First-principles data

formula  space group  system  theory  remark  result
GaVC2  P63mc  -  MACE-MPA-0 (machine-learned potential)  without LO-TO splitting  highest-frequency Γ mode without LO–TO splitting 651 1/cm
strontium subnitride (Sr2N)  R-3m, rhombohedral  (11-20) surface, 3.8 Å thick film  PBEsol  -  specific surface energy 0.5 J m⁻²
barium monosilicide (BaSi)  -  (100) slab, around 8 Å in thickness  PBEsol  -  work function φ 3.1 eV
PdNiGeSi(0 1 0)  Pmc2_1, orthorhombic  6.1 Å thick film  PET-OMat-S (machine-learned potential)  -  specific surface energy 1.3 J m⁻²
MgZn3S3Se  Cm  (010) surface, 3.9 Å film  PBEsol  -  theoretical E_gap 3.1 eV
Y2Sc2Si3  P-6m2, hexagonal  -  PET-OMat-S (machine-learned potential)  -  E_form -0.4 eV per atom
PbGeO3  C2/m  (001) surface, 20.1 Å film  r2SCAN+rVV10  -  theoretical direct gap Eg,dir 1.532 eV
In3P2As(1 0 0)  I-4m2, tetragonal  8.5 Å thick film  r2SCAN  -  theoretical E_gap 1.3 eV
MgZr2O5  Cmcm  (001) surface, 15.6 Å film  PBE  doubtful: it includes the strain energy of another functional's geometry  specific surface energy 1.4 J m⁻²
ordered In0.5Ga0.25Al0.25N  Pm, monoclinic  -  PBE  -  average distance from N to the nearest atom 1.950 Å
Al2NP(1 0 0)  P-4m2, tetragonal  12.4 Å thick film  PBE  -  ionization potential (IP) 4.8 eV
AuInSe2  R3m  sheet, 3 layers  LDA  -  density of states N(E) averaged over approximately EF ± 0.2 eV 0.185 states/eV per atom